Q: What does DFT-r2SCAN give for hexagonal CrSi₂ (chromium silicide) (space group P6₂22) (C40 crystal, stretched in the [101̄0] direction, cell otherwise free to relax)?
A: The energy relative to the unstrained structure at 15% tensile strain is 197.1 meV/atom, the energy relative to the unstrained structure at 16.2% tensile strain is 220.1 meV/atom and the energy relative to the unstrained structure at 17.5% tensile strain is 242.5 meV/atom.

Task: estimate the DFT-r2SCAN result for an ordered alloy formed by replacing 1 out of every 8 In atoms with Y in InP (indium phosphide) (space group F4̄3m) (neutral In₇YP₈ supercell, space group F4̄3m, uniaxial tension along [111], all other stress components relaxed).
Answer: energy relative to the unstrained structure at 15% tensile strain 148.1 meV/atom, energy relative to the unstrained structure at 15.8% tensile strain 160.6 meV/atom, energy relative to the unstrained structure at 16.2% tensile strain 168.9 meV/atom, energy relative to the unstrained structure at 16.9% tensile strain 179.4 meV/atom and energy relative to the unstrained structure at 17.5% tensile strain 189.3 meV/atom

Task: estimate the DFT-r2SCAN result for an ordered alloy with Te on 1 of 8 N sites in AlN (space group P63mc) (wurtzite structure, neutral Al8N7Te cell of symmetry P3m1, in tension along [0001], other stresses relaxed) (remark: the structure may change to another form before the highest stress).
Answer: energy relative to the unstrained structure at 19.6% tensile strain 210.3 meV/atom, energy relative to the unstrained structure at 20% tensile strain 217.9 meV/atom, energy relative to the unstrained structure at 20.6% tensile strain 228.9 meV/atom, energy relative to the unstrained structure at 21.2% tensile strain 239.9 meV/atom and energy relative to the unstrained structure at 22.5% tensile strain 260.6 meV/atom

Q: What does DFT-r2SCAN give for cubic intermetallic CuZn (space group Pm3̄m) (shear plane (112), shear direction [1̄1̄1], remaining stresses zero)?
A: The E_strain at shear strain γ = 1.4% is 0.1 meV/atom, the E_strain at shear strain γ = 3.5% is 0.5 meV/atom, the E_strain at shear strain γ = 4.4% is 0.9 meV/atom, the E_strain at shear strain γ = 5.2% is 1.2 meV/atom, the E_strain at shear strain γ = 5.7% is 1.4 meV/atom and the E_strain at shear strain γ = 6.1% is 1.6 meV/atom.

Task: estimate the DFT-r2SCAN result for tetragonal SiO₂ (space group P4₁2₁2) (α-cristobalite structure, tension along [110] under uniaxial stress).
Answer: energy relative to the unstrained structure at 1% tensile strain 0.2 meV/atom, energy relative to the unstrained structure at 2.5% tensile strain 1.6 meV/atom and energy relative to the unstrained structure at 5% tensile strain 6.5 meV/atom

Q: What does DFT-r2SCAN give for cubic RuSi (ruthenium silicide) (space group Pm3̄m) (shear plane (112), shear direction [1̄1̄1], remaining stresses zero)?
A: The E_strain at shear strain γ = 1.4% is 1.0 meV/atom, the E_strain at shear strain γ = 3.5% is 6.2 meV/atom, the E_strain at shear strain γ = 7% is 26.3 meV/atom, the E_strain at shear strain γ = 10.5% is 60.8 meV/atom and the E_strain at shear strain γ = 14% is 106.1 meV/atom.

Q: What does DFT-r2SCAN give for cubic ZrN (zirconium nitride) (space group Fm3̄m) (under uniaxial strain perpendicular to (100), in-plane lattice parameters fixed) (remark: past the first instability in r2SCAN)?
A: The energy relative to the unstrained structure at 12% tensile strain is 188.9 meV/atom, the energy relative to the unstrained structure at 15% tensile strain is 263.1 meV/atom and the energy relative to the unstrained structure at 18% tensile strain is 335.7 meV/atom.

Task: estimate the DFT-r2SCAN result for cubic SiC (space group F4̄3m) (shear plane (001), shear direction [100], remaining stresses zero).
Answer: E_strain at shear strain γ = 1.4% 1.7 meV/atom, E_strain at shear strain γ = 3.5% 10.4 meV/atom, E_strain at shear strain γ = 7% 41.2 meV/atom, E_strain at shear strain γ = 10.5% 92.1 meV/atom, E_strain at shear strain γ = 14% 162.3 meV/atom and E_strain at shear strain γ = 17.5% 250.1 meV/atom

Task: estimate the DFT-r2SCAN result for an ordered alloy with Rh on 1 of 16 Mo sites in Mo (space group Im-3m) (neutral Mo15Rh cell of symmetry Pm-3m, in tension along [100], other stresses relaxed).
Answer: energy relative to the unstrained structure at 1% tensile strain 1.7 meV/atom, energy relative to the unstrained structure at 2.5% tensile strain 10.3 meV/atom, energy relative to the unstrained structure at 5% tensile strain 39.0 meV/atom, energy relative to the unstrained structure at 7.5% tensile strain 81.7 meV/atom, energy relative to the unstrained structure at 10% tensile strain 133.8 meV/atom and energy relative to the unstrained structure at 11.2% tensile strain 162.0 meV/atom

Task: estimate the DFT-r2SCAN result for orthorhombic Rh₂Si (rhodium silicide) (space group Pnma) (Co₂Si-type phase, cell edges b < a < c, stretched along [100] with zero transverse and shear stresses).
Answer: energy relative to the unstrained structure at 1% tensile strain 0.3 meV/atom, energy relative to the unstrained structure at 2.5% tensile strain 2.1 meV/atom, energy relative to the unstrained structure at 5% tensile strain 7.9 meV/atom, energy relative to the unstrained structure at 7.5% tensile strain 16.5 meV/atom, energy relative to the unstrained structure at 10% tensile strain 27.9 meV/atom and energy relative to the unstrained structure at 12.5% tensile strain 42.3 meV/atom

Q: What does DFT-r2SCAN give for hexagonal NbSi₂ (niobium silicide) (space group P6₂22) (C40 crystal, stretched in the [101̄0] direction, cell otherwise free to relax)?
A: The energy relative to the unstrained structure at 1% tensile strain is 1.5 meV/atom, the energy relative to the unstrained structure at 2.5% tensile strain is 9.1 meV/atom, the energy relative to the unstrained structure at 5% tensile strain is 33.8 meV/atom, the energy relative to the unstrained structure at 7.5% tensile strain is 70.8 meV/atom, the energy relative to the unstrained structure at 10% tensile strain is 116.7 meV/atom and the energy relative to the unstrained structure at 12.5% tensile strain is 168.8 meV/atom.

Q: What does DFT-r2SCAN give for hexagonal V₂AlC (vanadium aluminum carbide) (space group P6₃/mmc) (Mn+1AXn (MAX) phase, pulled along [21̄1̄0], remaining stress components fully relaxed) (remark: run without spin, though a magnetic state lies lower at the highest stress)?
A: The energy relative to the unstrained structure at 1% tensile strain is 1.1 meV/atom, the energy relative to the unstrained structure at 2.5% tensile strain is 6.8 meV/atom, the energy relative to the unstrained structure at 5% tensile strain is 25.8 meV/atom, the energy relative to the unstrained structure at 7.5% tensile strain is 55.0 meV/atom, the energy relative to the unstrained structure at 10% tensile strain is 92.6 meV/atom and the energy relative to the unstrained structure at 12.5% tensile strain is 136.9 meV/atom.